Computed values

Formula & Symmetry & Case & Theory & Remark & Result \\
\hline
ZrCoSb & P-62m & - & HSE06 & - & calculated band gap 0.00 eV \\
RhIrTeO6 & P42nm & - & HSE06 & - & net spin moment 0.00 μB/atom \\
C40 tantalum disilicide & P6₂22, #180 & (101̄3)-oriented surface & r²SCAN+rVV10 & - & specific surface energy 2.67 J/m² \\
TiWSi₄ & P4/mmm, #123 & - & PBEsol & - & K_0 188 GPa \\
Sc₄Se₃S & R3̄m, #166 & - & r²SCAN+rVV10 & - & average volume per atom 19.5 Å3/atom \\
GaAl₄As₅ & R3m, #160 & temperature: 300 & r²SCAN+rVV10 & - & lattice contribution to the c-axis thermal conductivity at 300 K from Boltzmann transport theory at the r2SCAN level 29.29 W/(m K) \\
In2TiSe5 & P-1 & - & r²SCAN+rVV10 & - & volumetric mass density 5.49 g/cm^3; energy above the convex hull of competing phases 73 meV/atom; cohesive energy of the solid 3.80 eV/atom \\
Au₅Si₃ & Cmmm, #65 & - & r²SCAN, from the Fermi surface & - & average plasma frequency 3.79 eV \\
W₂Mo₅Tc₄RuAl₂ & P4/mmm, #123 & - & PBEsol & - & net spin moment 0.00 μB/atom \\
Li₂BaGaAlO₂N₂ & P2/m, #10 & temperature: 300 & HSE06 & - & lattice contribution to the thermal conductivity at 300 K, maximum over all directions (Boltzmann transport, HSE06) 9.74 W/(m K); directionally averaged lattice thermal conductivity κ_L of the isotopically pure crystal at 300 K from the HSE06 phonon BTE 5.50 W/(m K); four-phonon scattering rate normalized to the total rate for heat-carrying phonons at 300 K (BTE at the HSE06 level) 7.0 %; phonon mean-free-path at a normalised accumulated thermal conductivity of 0.5 at 300 K (Peierls–Boltzmann equation, HSE06) 27.3 nm; BTE-calculated a-axis lattice thermal conductivity κ_L at T = 300 K at the HSE06 level 3.36 W/(m K); κ_lat along the b axis at 300 K from the phonon Boltzmann equation in HSE06 9.74 W/(m K) \\
CaScAu₂ & Fm3̄m, #225 & - & PBEsol & - & average volume per atom 20.5 Å3/atom \\
Ca16Zr6TiSn9N32 & C2/m & - & r²SCAN & - & calculated smallest direct gap 1.47 eV \\
CaSn4Se5 & I4/m & - & r²SCAN+rVV10 & - & net spin moment 0.00 μB/atom \\
AlSi₂Se₆ & I4̄2d, #122 & wavelength: 555, thickness: 200 & r²SCAN+rVV10, for the best-conducting or the mean polarisation & above a zero of ε1 at 0.98 eV that is too damped to count & lowest plasmon excitation energy (polarization-averaged or polarized along the best-conducting direction) 18.47 eV \\
Mg₃ScTi₁₅N₂₀ & R3m, #160 & anion: N & r²SCAN & - & energy change on hydrolysis to give NH₃ -1.70 eV per H₂O \\
NaBa₂SrTi₂Ta₂O₁₂ & R3̄m, #166 & - & r²SCAN & - & calculated band gap 0.00 eV \\